First-principles data

With r2SCAN meta-GGA, we obtain for AgGaSeTe in Cm, monoclinic ([001] axis strained by -2.4%, remaining dimensions unchanged) a calculated E_gap of 0.00 eV.